Calculations on gaseous BCl2(SMe2) (name: dichloro(dimethyl sulfide)boron) with ωB97M-V//ωB97X-D3(BJ) (remark: not checked against measurements) yield an adiabatic EA with the anion optimized to a complex of weakly interacting fragments of 1.10 eV.

Calculations on the surface reaction CH3C_ads → CH2C_ads + H_ads on IrAl(110), Al/Ir termination with RPBE//rev-vdW-DF2 yield an activation energy (E_a) relative to the adsorbed reactant state of 1.09 eV.